Computed values

HSE06 predicts that a V<sub>Sb</sub>[0] center (next to 1 Au, 1 Co and 2 Sb) in cobalt gold antimonide (Co<sub>3</sub>AuSb<sub>12</sub>) (R-3) (32-atom cell, from the pure elements) (remark: doubtful: it includes the strain energy of another functional's geometry) has an energy of formation of 1.7 eV.
HSE06 predicts that rhodium germanide (RhGe<sub>4</sub>) (P3<sub>1</sub>21) has a DOS within ~0.4 eV of E<sub>F</sub> of 0.196 states/eV per atom.
PET-MAD-S 1.6 (machine-learned potential) gives Ir<sub>5</sub>Rh<sub>3</sub> intermetallic (P4/mmm) a formation enthalpy of 0.0 eV/atom.
HSE06 gives Zr<sub>2</sub>Ir<sub>3</sub>In<sub>2</sub> intermetallic (R-3m) a formation enthalpy of -0.8 eV/atom.
PBEsol gives the (10-10) surface of CoPtF6 (R-3) (5.8 Å film) a γ<sub>surf</sub> of 0.5 J/m2.
r2SCAN predicts that a (110)-oriented surface of Rb<sub>2</sub>VF<sub>2</sub>Cl<sub>4</sub> (C2/m) (5.6 Å film) has a γ<sub>surf</sub> of 0.1 J/m2.
PBEsol predicts that Y<sub>3</sub>Ag<sub>2</sub>Al<sub>7</sub> intermetallic (R-3m) has a K<sub>0</sub> of 92 GPa.
r²SCAN+D3(BJ) predicts that a (100)-oriented surface of palladium zinc silicide (Pd<sub>5</sub>Zn<sub>2</sub>Si) (Pbam) (13.4 Å film) has a DOS within ~0.2 eV of E<sub>F</sub> of 0.301 states/eV per atom.
PBEsol predicts that a Ti<sub>Zr</sub>[0] center (site 1 of 2) in titanium zirconium molybdenum carbide (Ti<sub>2</sub>Zr<sub>2</sub>MoC<sub>5</sub>) (R3m) (40-atom cell, from the pure elements) has an energy of formation of 0.0 eV.
LDA gives a (100)-oriented surface of Ag<sub>3</sub>AsSe<sub>4</sub> (Pmn2<sub>1</sub>) (4.0 Å film) a calculated direct band gap of 0.453 eV.
LDA predicts that rubidium magnesium antimonide (RbMgSb) (P4/nmm) has a formation enthalpy of -0.6 eV/atom.
rigid-ion Morse (force field) gives titanium tin oxide (Ti<sub>3</sub>Sn<sub>5</sub>O<sub>16</sub>) (C2) an average volume per atom of 11 Å³/atom.
HSE06 predicts that a Cu<sub>Au</sub> center in AuAg<sub>3</sub> intermetallic (I4/mmm) (1 in 8) has a DOS within ~0.4 eV of E<sub>F</sub> of 0.234 states/eV per atom.
PBEsol predicts that ZnCdGe<sub>2</sub>P<sub>2</sub>As<sub>2</sub> (C2) has an avg. distance from Cd to its 4 NNs of 2.550 Å and an avg. distance from Zn to its 4 NNs of 2.414 Å.
optPBE-vdW gives an Au<sub>Co</sub> center (next to 4 Co and 4 Ir) in IrCo<sub>2</sub>Ga intermetallic (F-43m) (1 in 16) (remark: doubtful: it includes the strain energy of another functional's geometry) a substitution energy E<sub>sub</sub> of 1.1 eV.
HSE06 predicts that a (10-10)-oriented surface of lead monoselenide (P6<sub>3</sub>/mmc) (3.6 Å film) (remark: doubtful: it includes the strain energy of another functional's geometry) has a γ<sub>surf</sub> of 0.4 J/m2.
r²SCAN+rVV10 gives a (110)-oriented surface of La<sub>5</sub>Ag<sub>4</sub>Cu intermetallic (P4/mmm) (10.4 Å film) a γ<sub>surf</sub> of 1.0 J/m2.
PET-OMat-S (machine-learned potential) predicts that CrIr<sub>3</sub> intermetallic (Pm-3m) has a formation enthalpy of -0.2 eV/atom.
r2SCAN gives a (010)-oriented surface of barium aluminum germanide (Ba<sub>3</sub>Al<sub>2</sub>Ge<sub>4</sub>) (C2/m) (6.5 Å film) a work function φ of 3.2 eV.
r²SCAN+SOC gives a (10-10)-oriented surface of Y<sub>3</sub>PTe<sub>2</sub> (P-3m1) (3.6 Å film) a work function φ of 4.1 eV.
HSEsol predicts that FeCo3Pd2 (P3m1) has a calculated bandgap energy of 0.0 eV.
SG4 predicts that a (100)-oriented surface of BaPtZn<sub>3</sub> intermetallic (I4mm) (8.8 Å film) (remark: doubtful: it includes the strain energy of another functional's geometry) has a γ<sub>surf</sub> of 0.7 J/m2.
PBEsol predicts that Zn₄Hg₄SeSTe₆ (Cm) has a formation enthalpy of -0.3 eV/atom.
PBEsol gives Hf3ZrSi8 (Cm) an average volume per atom of 16 Å³/atom.